DFT results

| Compound | System | Method | Remark | Silicon 2p binding energy minus its average over the interior of the Si layer [eV] |
|---|---|---|---|---|
| nitrided SiO2 on Si(001) | Si atom (bonded to 3 O at 1.62 to 1.64 Å and 1 Si at 2.36 Å; 0.2 Å into the amorphous SiO2 from the interface) in a stack | r²SCAN ΔSCF on HSE06 geometries | atoms' shifts narrowly missed their lab check; one small model of the interface; the frozen core made Si's shifts 12% too large in test molecules; includes this model's interface dipole | 2.66 |